DFT results

[DFT-PBEsol] GaIn5P6 in C2, neutral indium-on-phosphorus antisite (In_{P}) (site 1 of 3), supercell size: 36 atoms, reference: pure elements (remark: doubtful: it relaxed to a cell whose proportions differ from the given one's by over 8%): defect formation enthalpy ΔH_f = 2.75 eV
[DFT-PBEsol] Ta4GaGeC2 in P-6m2: ΔE_f = -0.57 eV per atom
[DFT-r2SCAN] Cd3BeS4 in P-43m, bismuth-on-sulfur substitution (Bi_{S}), on 1 of 16 sublattice sites: calculated largest spacing between adjacent energy levels near the Fermi level = 0.829 eV, calculated gap between the highest occupied and lowest unoccupied levels = 0.000 eV
[PBEsol+DMFT] ordered Ta0.5Nb0.5W(110) surface in Fm-3m, slab thickness = 4.5 Å: maximum dynamically screened moment of a d shell in the paramagnetic state = 0.094 μB, largest equal-time local magnetic moment of any d shell = 1.718 μB, quasiparticle mass enhancement 1/Z = 1.026
[r2SCAN+D3(BJ)] alpha-magnesium dichloride in R-3m, isolated sheet, 2 layers thick: electron effective mass m* = 0.38 mₑ
[DFT-r2SCAN] TiLi2N2(11-20) surface in P-3m1, slab thickness = 7.6 Å: valence band maximum below the vacuum level = 3.79 eV
[SOGGA] TaFr2OCl5(100) surface in I4mm, slab thickness = 7.1 Å (remark: doubtful: it includes the strain energy of another functional's geometry): surface energy γ = 0.07 J m⁻²
[rMS-RPBEl] Mo3V3B4 in C2: mean density of states in a window of roughly ±0.4 eV centred on E_F = 0.428 states/eV per atom
[DFT (LDA)] Bi3TlCs4 in Pmm2, neutral thallium-on-bismuth antisite (Tl_{Bi}) (site 2 of 3), supercell size: 32 atoms, reference: pure elements: defect formation enthalpy ΔH_f = 1.17 eV
[DFT-HSE06] bismuth(III) phosphate (BiPO4) in Cmcm: ΔE_f = -1.98 eV per atom; vs measured: BiPO4 (monoclinic, P21/c): formation enthalpy -1173 kJ/mol
[DFT-PBEsol] ordered Sn0.5Ge0.5Se0.5Te0.5(010) surface in Cc, slab thickness = 8.4 Å: mean NN distance = 2.679 Å, extent of the slab's atomic coordinates along the surface normal = 6.481 Å, shortest nearest-neighbor distance = 2.550 Å
[PET-OMat-S (machine-learned potential)] InZnScLa in P42/mmc: B_0 = 51 GPa
[DFT-PBEsol] Pd2Co(100) surface in C2/m, slab thickness = 9.7 Å: magnetic moment = 0.88 μB/atom
[DFT (LDA)] Cu3GeO4(110) surface in Pmn21, slab thickness = 8.3 Å (remark: doubtful: it includes the strain energy of another functional's geometry): surface energy γ = 0.81 J m⁻²
[DFT-HSE06] HfH2Se2 in C2/m: lattice parameter along the a axis = 6.534 Å, unit cell dimension b = 3.774 Å, unit-cell edge length c = 10.26 Å, density ρ = 4.445 g/cc, mean NN distance = 1.905 Å, β (conventional cell) = 88.51 °
[DFT-HSE06] NbGeAs(100) surface in P4/nmm, slab thickness = 7.1 Å: mean density of states in a window of roughly ±0.2 eV centred on E_F = 0.401 states/eV per atom
[MACE-MPA-0 (machine-learned potential)] Rb2MgCdF6 in Fm-3m, Cu substituting for Cd, 1 in 4: ΔE_sub = 2.36 eV
[DFT (LDA)] Pb3SeTe2(001) surface in Immm, slab thickness = 20.1 Å: valence band maximum below the vacuum level = 4.84 eV
[DFT-HSE06] Sn4ZnRu in I4/mcm, neutral zinc-on-tin antisite (Zn_{Sn}), supercell size: 24 atoms, reference: pure elements (remark: doubtful: it includes the strain energy of another functional's geometry): defect formation enthalpy ΔH_f = -0.09 eV
[DFT-r2SCAN] VFr2Br6 in Fm-3m, indium-on-vanadium substitution (In_{V}), on 1 of 4 sublattice sites: total spin magnetic moment of the cell = 2.01 μB, max. atomic spin moment m_s = 0.842 μB
[DFT-r2SCAN] InRu3Zr2 in P4/mmm, neutral carbon interstitial (C_{i}), supercell size: 24 atoms, reference: pure elements: defect formation enthalpy ΔH_f = 0.84 eV
[DFT-PBEsol] Ir8RhTi3 in P2/m: B_0 = 319 GPa
[DFT-r2SCAN] ordered Sr0.25Ca0.75Cu in P3m1, magnesium-on-calcium substitution (Mg_{Ca}) (site 3 of 3), on 1 of 12 sublattice sites: lattice parameter along the a axis = 4.155 Å, unit-cell edge length c = 14.63 Å, average bond length at the dopant site (6 nearest neighbors) = 2.836 Å, lattice volume change on a per-atom basis = -1.563 %
[MS0] cadmium(II) oxide (CdO), slab cut parallel to the (110) plane, thickness t ≈ 11 Å: valence band maximum below the vacuum level = 4.77 eV
[r2SCAN+SOC] CuMo7N8 in Aem2, middle pair (remark: doubtful: the cells may differ in a second way, such as a distortion that only some of them made, so their differences needn't come from the stated change): mean density of states in a window of roughly ±0.4 eV centred on E_F = 0.358 states/eV per atom
[HSEsol] PdAsO4(110) surface in I41md, slab thickness = 6.9 Å: mean density of states in a window of roughly ±0.2 eV centred on E_F = 0.323 states/eV per atom
[r2SCAN+SOC] W3Ta2 in P4/mmm, vanadium-on-tungsten substitution (site 3 of 4), on 1 of 24 sublattice sites (remark: doubtful: it includes the strain energy of another functional's geometry): ΔE_sub = 0.14 eV
[DFT (LDA)] Sb2SeTe2 in Pnma, bromine-on-selenium substitution (Br_{Se}), on 1 of 8 sublattice sites: calculated gap between the highest occupied and lowest unoccupied levels = 0.000 eV
[DFT-r2SCAN] Ni5Pt3(110) surface in P4/mmm, slab thickness = 5.6 Å: magnetic moment = 0.74 μB/atom
[MS0] NiCo4Si5 in P4/m, neutral nickel-on-cobalt antisite (Ni_{Co}), supercell of 30 atoms: mean density of states in a window of roughly ±0.4 eV centred on E_F = 0.402 states/eV per atom, spin polarization near E_F = -18.38 %, total spin magnetic moment of the cell = 5.181 μB, max. atomic spin moment m_s = 0.781 μB
[SCAN] ordered VCoSi0.75Ge0.25 in P-43m: electron effective mass m* = 0.41 mₑ
[r2SCAN+SOC] Ru2Al11Pb in P1, middle pair (remark: doubtful: the average over energy may be far from the value at the Fermi level itself, and can even change the other way): mean density of states in a window of roughly ±0.4 eV centred on E_F = 0.270 states/eV per atom